Calculated properties

r2SCAN+rVV10 predicts that one CO₂ molecule on a suspended h-BN monolayer with an H-passivated 13-atom hole (three rings sharing one B), one H on each of its 9 rim atoms (at the transition state for passing through) (remark: within the noise) has an adsorbate harmonic frequency with the sheet frozen (5th highest mode) of 81 cm⁻¹, an adsorbate harmonic frequency with the sheet frozen (6th highest mode) of 54 cm⁻¹, an adsorbate harmonic frequency with the sheet frozen (7th highest mode) of 44 cm⁻¹, a harmonic wavenumber of the guest with the sheet held still (8th highest mode, negative if imaginary) of -48 cm-1 and an imaginary vibrational frequency along the pathway with the membrane atoms frozen of 72 cm⁻¹.

r2SCAN+rVV10 gives one Br atom on free-standing graphene with a divacancy whose 4 rim atoms each carry one H (at the transition state for passing through) a maximum guest harmonic frequency in the rigid-sheet approximation of 274 cm⁻¹ and a 2nd highest harmonic vibrational frequency of the guest (sheet fixed) of 215 cm⁻¹.